First-principles data

| crystal | space group | functional | result |
|---|---|---|---|
| monoclinic CrVSe₄ (chromium vanadium selenide) | P2/m | r²SCAN+rVV10 | Cr 3d partial density of states at the Fermi level per eV per Cr atom 0.48; V 3d partial density of states at the Fermi level per eV per V atom 0.99; Se 4p partial density of states at the Fermi level per eV per Se atom 0.35 |
| tetragonal Ti-Rh-Zn compound TiRh₅Zn₄ | P4/mmm | DFT-r2SCAN | Ti 3d partial density of states at the Fermi level per eV per Ti atom 0.33; Rh 4d partial density of states at the Fermi level per eV per Rh atom 0.50; Zn 3d partial density of states at the Fermi level per eV per Zn atom 0.017 |
| orthorhombic Ti₂VSb (titanium vanadium antimonide) | Ama2 | DFT-r2SCAN | Ti 3d partial density of states at the Fermi level per eV per Ti atom 1.25; V 3d partial density of states at the Fermi level per eV per V atom 1.09; Sb 5s partial density of states at the Fermi level per eV per Sb atom 0.013; Sb 5p partial density of states at the Fermi level per eV per Sb atom 0.11 |
| cubic TiNi₁₀B₃ (titanium nickel boride) | Fm3̄m | DFT-r2SCAN | Ti 3d partial density of states at the Fermi level per eV per Ti atom 0.54; Ni 3d partial density of states at the Fermi level per eV per Ni atom 0.46; B 2p partial density of states at the Fermi level per eV per B atom 0.20 |